At the DFT-PBEsol level, barium disilicide (BaSi2) (P6/mmm) (-1% biaxial strain parallel to (11-20)) shows a density of electronic states g(E) within roughly 0.2 eV on either side of the Fermi level of 0.571 states/eV per atom, an average electron speed at the Fermi level of 5.430 10⁵ m/s, an E_strain of 0.911 meV atom⁻¹ and a ⟨σ_∥⟩ (tension positive) of -0.709 GPa.

At the rev-vdW-DF2 level, γ-indium monoselenide (R3m) (-3% biaxial strain parallel to (0001)) shows a calculated minimum direct band gap of 0.683 eV. Experimentally, unstrained InSe (rhombohedral, R3m) has a smallest direct gap of 1.35 eV.

At the hybrid DFT (HSE06) level, Ag1 Cu2 P1 S4 (Pmn21) (-0.8% biaxial strain parallel to (001)) shows a calculated band gap of 2.43 eV.

According to DFT (r2SCAN), CuTlSe2 (P-4m2) has a ΔE_f of -0.30 eV atom⁻¹. In experiments on CuTlSe2 (I-42d), the formation enthalpy is -97.2 kJ/mol, or -0.252 eV/atom (298 K, EMF).

At the r²SCAN+D3(BJ)-ATM level, Cd1 K2 O4 Si1 (I-4) shows a ΔE_f of -2.24 eV atom⁻¹.

At the hybrid DFT (HSE06) level, Mg6In2N (P4/mmm) shows a lowest ω_opt(Γ) (< 0 if imaginary) of 83.34 cm-1.

According to PET-OMAD-S+D3(BJ) (machine-learned potential), C2 Si1 Ti1 (P63mc) (pressure: 5 GPa) has an average volume per atom of 11.1 Å³ per atom.

According to AM05, ordered ZnS0.6Te0.4 (R3m) (remark: doubtful: it includes the strain energy of another functional's geometry) has a ΔE_f of -0.55 eV atom⁻¹.

According to PET-OMat-S (machine-learned potential), ferroelectric lithium niobate (pressure: 3 GPa) has a lattice thermal conductivity at room temperature, averaged over x, y and z of 4.499 W m⁻¹ K⁻¹, a lattice thermal conductivity perpendicular to the c axis at room temperature of 4.003 W m⁻¹ K⁻¹, a c-axis κ_lat at room temperature of 5.489 W m⁻¹ K⁻¹ and an average κ_L at room temperature (isotopically pure) of 4.508 W m⁻¹ K⁻¹. In the lab, LiNbO3 (R3c) at ambient pressure shows a thermal conductivity of 4.18 W/(m K), a thermal conductivity of 4.5 W/(m K) (single crystal, in the basal plane, 300 K) and a thermal conductivity of 4.4 W/(m K) (single crystal, along c, 300 K).

At the DFT-PBEsol level, C15 ZrCr2 shows a density ρ of 7.399 g/cc, an average nearest-neighbor distance of 2.636 Å, a lattice parameter a of 7.051 Å and a mean bond length between the Zr site and its 16 nearest neighbours of 2.956 Å. Experiment gives it a = 7.193 Å (MgCu2 type). Experiment gives ZrCr2 (phase not stated) a density of 6.8 g/cm³.

At the hybrid DFT (HSE06) level, Fe1 Ge3 La1 (I4mm) ((001)-plane biaxial strain: -2.25%, cell clamped out of plane) shows a lowest ω_opt(Γ) (< 0 if imaginary) of 111.1 cm-1.

At the hybrid DFT (HSE06) level, chalcopyrite zinc tin phosphide (I-42d) (+2.4% biaxial strain parallel to (100)) shows a calculated minimum direct band gap of 1.369 eV. In the lab, unstrained ZnSnP2 (I-42d) shows a band gap of 1.45 eV (298 K).